First-principles data

| Crystal | Space group | System | Functional | Result |
|---|---|---|---|---|
| trigonal ordered Mg0.5Zn0.5O (11-20) | P3m1 | 9.8 Å thin film | PBEsol | avg. NN distance rNN 1.929 Å; separation of the film's two opposite outermost atomic planes 8.233 Å; shortest interatomic distance 1.869 Å |
| hcp Al | P63/mmc | (10-11) surface, 10.9 Å film | PBEsol | avg. NN distance rNN 2.828 Å; separation of the film's two opposite outermost atomic planes 9.018 Å; shortest interatomic distance 2.821 Å |
| trigonal N3 Nb1 Ti1 Zr1 (11-20) | P3m1 | 4.6 Å thin film | PBEsol | avg. NN distance rNN 2.095 Å; separation of the film's two opposite outermost atomic planes 3.072 Å; shortest interatomic distance 1.991 Å |
| rhombohedral C1 Ge1 Si1 Sn1 (11-20) | R3m | 3.7 Å thin film | PBEsol | avg. NN distance rNN 2.008 Å; separation of the film's two opposite outermost atomic planes 2.913 Å; shortest interatomic distance 1.793 Å |
| orthorhombic Mg1 O3 Zn2 (010) | Imm2 | 4.9 Å thin film | PBE | avg. NN distance rNN 1.901 Å; separation of the film's two opposite outermost atomic planes 3.194 Å; shortest interatomic distance 1.872 Å |
| monoclinic Co1 Mn1 Sb4 (110) | P2/m | 11.4 Å thin film | PBEsol | avg. NN distance rNN 2.495 Å; separation of the film's two opposite outermost atomic planes 9.635 Å; shortest interatomic distance 2.420 Å |
| Ni2HgSi | - | (110) film, about 8 Å thick (on the ordered crystal's own axes), with Zn for the outermost Hg | PBE | avg. NN distance rNN 2.410 Å; thickness d from the bottommost to the topmost atom 5.999 Å; substituent–host NN distance in the slab 2.733 Å |
| zinc-blende CdS | F-43m | (110) surface, 10.5 Å film | PBE | avg. NN distance rNN 2.515 Å; separation of the film's two opposite outermost atomic planes 8.653 Å; shortest interatomic distance 2.475 Å |
| L12 TaCo3 (111) | Pm-3m | 4.1 Å thin film | PBEsol | avg. NN distance rNN 2.430 Å; separation of the film's two opposite outermost atomic planes 1.961 Å; shortest interatomic distance 2.430 Å |
| 2H-GaSb (10-10) | - | 3.7 Å thin film | r2SCAN | avg. NN distance rNN 2.620 Å; separation of the film's two opposite outermost atomic planes 1.995 Å; shortest interatomic distance 2.620 Å |
| orthorhombic MgGeN2 (100) | Pna21 | 13.7 Å thin film | LDA | avg. NN distance rNN 1.862 Å; separation of the film's two opposite outermost atomic planes 11.99 Å; shortest interatomic distance 1.745 Å |
| rhombohedral Ag1 La1 O2 (11-20) | R-3m | 5.7 Å thin film | PBEsol | avg. NN distance rNN 2.078 Å; separation of the film's two opposite outermost atomic planes 3.603 Å; shortest interatomic distance 2.005 Å |
| tetragonal Gd1 N2 Y1 (110) | P4/mmm | 9.8 Å thin film | PBEsol | avg. NN distance rNN 2.335 Å; separation of the film's two opposite outermost atomic planes 7.286 Å; shortest interatomic distance 2.313 Å |
| rock salt ScN (110) | - | 11.1 Å thin film | PBEsol | avg. NN distance rNN 2.157 Å; separation of the film's two opposite outermost atomic planes 9.293 Å; shortest interatomic distance 2.103 Å |
| CuPt-ordered GaP0.5As0.5 (11-20) | R3m | 4.0 Å thin film | PBE | avg. NN distance rNN 2.349 Å; separation of the film's two opposite outermost atomic planes 2.618 Å; shortest interatomic distance 2.310 Å |
| rhombohedral O1 P1 Y1 Zn1 (11-20) | R-3m | 5.8 Å thin film | PBEsol | avg. NN distance rNN 2.259 Å; separation of the film's two opposite outermost atomic planes 4.298 Å; shortest interatomic distance 2.140 Å |